Simulation summary

Q: What does WC give for a Ga-for-S substitution (GaS) in monoclinic silver sulfite (#14) (1 in 8)?
A: The computed largest eigenvalue gap in the neighborhood of the Fermi level is 1.267 eV and the computed HOMO-LUMO gap is 0.000 eV.
As measured, undoped Ag2SO3 (P21/c) has an optical gap of 3.31 eV (powder, UV-vis diffuse reflectance).